First-principles data

## Al (Fm-3m)
EAM (force field) results
bulk modulus: 75 GPa
measured: bulk modulus = 75 GPa (293 K)

## Ga1 In1 Se1 Te1 (R3m, rhombohedral), +1.5% biaxial strain in the (0001) plane
PET-OMAD-S+D3(BJ) (machine-learned potential) results
volume: 28.1 Å³/atom

## CsCl-type CaHg
PET-OMAD-S (machine-learned potential) results
volume: 25.7 Å³/atom

## N2 Sc1 Ti1 (P3m1, trigonal)
PW91 results
density of states within about 0.4 eV of the Fermi level: 0.272 states/eV per atom

## CdB2ZrO6 (R-3), +1% biaxial strain in the (0001) plane
DFT-PBE results
lattice constant a: 4.995 Å
lattice constant c: 15.76 Å
density: 4.699 g/cm³
mean distance to the nearest neighbour: 1.561 Å
shortest distance from O to its first shell of neighbours: 1.389 Å
longest distance from O to its first shell of neighbours: 1.389 Å

## Mo1 Pb2 (P6222, hexagonal)
PET-MAD-S 1.6 (machine-learned potential) results
bulk modulus: 95 GPa

## Br3 Cl3 Ti2, two-dimensional structure, +1% biaxial strain in its plane
PBE+rVV10L results
remark: doubtful
electron affinity: 5.00 eV

## Ge3 Si5 Sn4 (Cm, monoclinic), -1% biaxial strain in the (010) plane
revPBE results
density of states within about 0.4 eV of the Fermi level: 0.059 states/eV per atom
energy relative to the unstrained cell: 2.069 meV/atom
mean in-plane stress, positive in tension: -1.142 GPa

## S5 Ta1 V1 (I4mm, tetragonal)
DFT-PBE results
formation energy: -0.47 eV/atom

## NaLiTi4O8 (F-43m)
DFT-PBE results
density of states within about 0.4 eV of the Fermi level: 0.352 states/eV per atom

## Mg1 O2 Zn1 (Cm, monoclinic)
GLLB-SC results
calculated band gap: 4.26 eV
measured: Mg0.5Zn0.5O (alloy): band gap = 4.5 eV (film, metastable solid solution)

## SiSn (P63/mmc)
DFT-PBE results
remark: doubtful
mean Fermi velocity: 9.931 10⁵ m/s

## Cu2 Pd1 Ti1 (P4/mmm, tetragonal)
DFT (LDA) results
density of states within about 0.2 eV of the Fermi level: 1.704 states/eV per atom
mean Fermi velocity: 1.654 10⁵ m/s
spin polarisation near the Fermi level: 5.03 %
largest spin moment on one atom: 0.159 μB

## Ga1 N2 Sc1 (P4/mmm, tetragonal), on the lattice of ScAlN2
DFT (LDA) results
calculated band gap: 0.00 eV

## Cd1 Sn1 Te2 (P-6m2, hexagonal)
r2SCAN+rVV10 results
volume: 40.4 Å³/atom

## Cd3 Mg3 Se8 Zn2 (Pm, monoclinic)
DFT-r2SCAN results
mean distance from the Se site to its 4 nearest neighbours: 2.576 Å

## anti-Ruddlesden-Popper Sr4Sb2O (I4/mmm, tetragonal)
MACE-MPA-0+D3(BJ) (machine-learned potential) results
shear modulus (Hill average): 28.93 GPa
Young's modulus (Hill average): 71.30 GPa
elastic constant C11: 91.22 GPa
elastic constant C12: 21.69 GPa
elastic constant C13: 22.53 GPa
elastic constant C33: 83.90 GPa

## Au1 S2 Sb1 (P4mm, tetragonal), +2.4% uniaxial strain along [110], other dimensions held
PBE+D3(BJ) results
remark: without LO-TO splitting
highest zone-center phonon: 300 cm-1

## L12 NbCo3 (Pm-3m, cubic), at 7.5 GPa
DFT-PBE results
volume: 11.7 Å³/atom

## B1 lanthanum bismuthide, on the lattice of LaSb
DFT-PBEsol results
density of states within about 0.2 eV of the Fermi level: 0.163 states/eV per atom
mean Fermi velocity: 5.492 10⁵ m/s
shear modulus (Hill average): 30.68 GPa
Young's modulus (Hill average): 79.48 GPa
elastic constant C11: 164.4 GPa
elastic constant C12: 14.80 GPa

## C3 N1 Ti4 (Pm-3m, cubic)
DFT-r2SCAN results
remark: without LO-TO splitting
highest zone-center phonon: 614 cm-1

## Nb1 S2 Se2 W1 (P-6m2, hexagonal)
LDA (VWN) results
density of states within about 0.2 eV of the Fermi level: 0.491 states/eV per atom

## Hg5ZnS5Se (P2)
PET-OMAD-S (machine-learned potential) results
shear modulus (Hill average): 17.01 GPa
Young's modulus (Hill average): 46.55 GPa
Poisson's ratio (Hill average): 0.369
longitudinal speed of sound in a polycrystal: 3.339 km/s
transverse speed of sound in a polycrystal: 1.523 km/s
elastic Debye temperature: 175.6 K

## Ag1 Br6 Cs2 Y1 (I4/mmm, tetragonal)
B3LYP results
calculated band gap: 5.04 eV